DFT results

Crystal, System, Functional, Remark, Work function Φ of the uncoated substrate [eV]
bare Cu(110), "ordered monolayer of the carboxylic acid C9H18O2 (R-COOH → RCOO* + ½ H2, R = octyl), 4.46 molecules per nm², 2 per cell", r2SCAN+rVV10 on rev-vdW-DF2 geometries, not checked against measurements, 4.55
clean (110) facet of RuO₂, "ordered monolayer of the carboxylic acid C9H18O2 (R-COOH → RCOO* + H*, R = octyl, H* on a surface anion), 5.1 molecules per nm², 2 per cell", optB88-vdW on rev-vdW-DF2 geometries, not checked against measurements; r2SCAN+rVV10's magnetism here may be an artefact; noisy by about 0.05 eV, 5.75
clean Al(111), "ordered monolayer of the phosphonic acid C12H27O3P (R-PO(OH)2 → RPO3* + H2, R = dodecyl), 4.84 molecules per nm², 1 per cell", BEEF-vdW on rev-vdW-DF2 geometries, not checked against measurements, 4.32
clean Ir(111), "ordered monolayer of the thiol C12H10S (R-SH → RS* + ½ H2, R = biphenyl-4-yl), 5.24 molecules per nm², 2 per cell", BEEF-vdW on rev-vdW-DF2 geometries, not checked against measurements, 5.71